PET-MAD-S 1.6 (machine-learned potential) predicts that sellaite (MgF<sub>2</sub>) (applied [001]–[110] shear of +3%) has a strain energy per atom of 1.806 meV atom⁻¹ and a shear stress of 1.777 GPa.

RPA@r2SCAN gives Ru<sub>4</sub>Al<sub>3</sub>Ge (space group Im-3m, #229) an energy of mixing ΔE<sub>mix</sub> (reference states: RuAl and RuGe, both in space group Pm-3m) of -38.10 meV atom⁻¹.

DFT-PBEsol predicts that MoSi (space group P2<sub>1</sub>3, #198) (fixed VSi cell) (remark: without LO-TO splitting) has an ω<sub>max</sub>(Γ) of 504 1/cm.

DFT-HSE06 gives MnCoAl (space group P4/nmm, #129) an electronic density of states near the Fermi level (within about 0.2 eV) of 0.433 states/eV per atom, a spin polarization P close to the Fermi level of -47.17 % and a largest local spin magnetic moment μ<sub>spin</sub> of 4.106 μ_B.

WC gives NaSr<sub>2</sub>AsO (space group P4/mmm, #123) (remark: without LO-TO splitting) an ω<sub>max</sub>(Γ) of 393 1/cm.

DFT-r2SCAN predicts that W<sub>2</sub>Nb<sub>2</sub>Ge<sub>3</sub>Si<sub>5</sub> (space group P4mm, #99) has an E<sub>f</sub> of -0.23 eV/atom.

rVV10 gives Ir<sub>4</sub>S<sub>3</sub>OCl<sub>4</sub> (space group P3m1, #156) (remark: doubtful) an average electron effective mass of 1.26 m_e.

HISS predicts that AlNi (space group Cmmm) has a calculated bandgap energy of 0.00 eV. Measurements on AlNi (CsCl structure, Pm-3m) find a band gap of 0 eV (metallic, no gap).

SCAN gives InAlPSb (space group R3m, #160) (-3.6% (0001) biaxial strain) an electronic density of states near the Fermi level (within about 0.2 eV) of 0.140 states/eV per atom.

DFT-r2SCAN gives Zn<sub>2</sub>SnSiP<sub>4</sub> (space group I-4, #82) a hole effective mass m<sub>h</sub>* harmonically averaged over directions of 0.256 m_e.

DFT-PBEsol gives Cd<sub>2</sub>Br<sub>3</sub>Cl<sub>3</sub> (space group C2, #5) an E<sub>f</sub> of -0.80 eV/atom.

DFT-PBEsol predicts that SrAgBi (space group P63mc) (remark: doubtful: the gap is so narrow that the bands may be crossed or inverted) has a calculated minimum direct band gap of 0.016 eV.

DFT-r2SCAN gives Mg<sub>2</sub>Cd<sub>2</sub>HgSe<sub>5</sub> (space group Imm2, #44) an E<sub>f</sub> of -0.94 eV/atom.

LAK predicts that ZrS (space group P4/nmm, #129) has an electronic density of states near the Fermi level (within about 0.4 eV) of 0.576 states/eV per atom.

DFT-r2SCAN predicts that Al<sub>3</sub>GaInN<sub>5</sub> (space group Imm2, #44) has a calculated density of 5.902 g/cc, an average nearest-neighbor distance of 2.039 Å, a cell parameter a of 2.964 Å, a unit-cell parameter b of 4.262 Å, a c of 14.95 Å and an Al-site bond length averaged over the 6 nearest neighbours of 2.094 Å.

SevenNet-l3i5 (machine-learned potential) predicts that BaLaSn<sub>2</sub>O<sub>6</sub> (space group Fm-3m, #225) has an E<sub>f</sub> of -2.16 eV/atom.

DFT (LDA) predicts that CsN<sub>3</sub> (space group P4/mmm, #123) has an E<sub>f</sub> of -0.39 eV/atom. When CsN3 (I4/mcm) is measured, the formation enthalpy is -0.0257 eV/atom.

DFT (LDA) gives Pb3CdSe4 (space group C2/m) a hole effective mass m<sub>h</sub>* harmonically averaged over directions of 0.198 m_e, a Hill shear modulus of 27.55 GPa, an aggregate Young's modulus Y (VRH) of 71.98 GPa, a Poisson's ratio (Hill) of 0.306 and an isotropic aggregate V<sub>P</sub> of 3.417 km/s.

LAK gives Sc<sub>2</sub>TaNbO<sub>8</sub> (space group P-1, #2) a hole effective mass m<sub>h</sub>* harmonically averaged over directions of 2.636 m_e.

r2SCAN+SOC predicts that Ta<sub>3</sub>Sn<sub>2</sub>PbSe<sub>6</sub> (space group P-62m, #189) has an atomic volume of 24.1 Å³ per atom.

DFT-HSE06 gives RuPdZn<sub>2</sub> (space group Fm-3m, #225) (remark: without LO-TO splitting) an ω<sub>max</sub>(Γ) of 219 1/cm.

DFT (LDA) predicts that YScAg<sub>2</sub>S<sub>4</sub> (space group Cmm2, #35) has an E<sub>f</sub> of -1.40 eV/atom.

r2SCAN+D4 gives Ga<sub>3</sub>AlPAs<sub>3</sub> (space group P3m1, #156) an atomic volume of 21.9 Å³ per atom.

vdW-DF-cx gives AlGa<sub>4</sub>As<sub>5</sub> (space group R3m, #160) (remark: doubtful: it includes the strain energy of another functional's geometry) an E<sub>f</sub> of -0.33 eV/atom.